{"compound": "intermetallic Nb6Ti7", "space_group": "#166", "method": "PET-OMat-S (machine-learned potential)", "bulk modulus K [GPa]": 128}